Computed values

InGaZnO4 (amorphous, quench rate = 270 K/ps), In atom (neighbours O at 2.11, 2.15, 2.18, 2.34 and 2.39 Å; H at 1.91 Å; nearest metal Ga at 2.99 Å; 1.91 Å from the defect) at an O vacancy holding one H (charge 0; as H on metal; the missing O was bonded to 2 In and 2 Zn; nearest metals Zn at 1.9 Å, In at 2.0 Å, In at 2.5 Å, Zn at 2.8 Å and In at 3.5 Å)
functional: DFT-r2SCAN
remark: not checked against measurements; a learned potential made the glass; this method's Ga and In couplings were 30 to 70% too small in two measured radicals; the isotropic part lacks core polarization; this form is never the stable one in HSE06
isotropic part of the ¹¹⁵In hyperfine tensor: -14.7 MHz
principal ¹¹⁵In hyperfine coupling constant of least magnitude: -10.3 MHz
A_mid(¹¹⁵In) (hyperfine principal value of intermediate magnitude): -16.7 MHz
principal value of A(¹¹⁵In) with the largest magnitude: -16.9 MHz

α-cristobalite SiO2(101) with single silanols (one OH per surface Si) at 4.9 per nm², reaction O-H* + O-HfCl3* → (O)2HfCl2* + HCl (later ligand exchange; following O-H* + HfCl4 → O-HfCl3* + HCl; the grafted Hf is bonded to one O and one OH of the surface), 1.63 nm² simulation cell
functional: r2SCAN+rVV10
transition-state interatomic distance of the H–Cl bond made in the reaction: 1.44 Å
transition-state interatomic distance of the Hf–O bond made in the reaction: 2.05 Å
TS bond length of the O–H bond that is cleaved: 1.36 Å
TS bond length of the Hf–Cl bond that is cleaved: 2.80 Å
lower-bound estimate of the transition structure's imaginary frequency: 307 cm^-1

diamond cubic Si in Fd-3m, Ni on Si's site, net spin 1 μB at charge -1 and 2 μB at charge -2
functional: DD-r2SCAN
remark: the spin is unsure
total mass-weighted distortion ΔQ (-1/-2): 1.53 amu^½ Å
maximum ionic displacement between the -1 and -2 charge states: 0.09 Å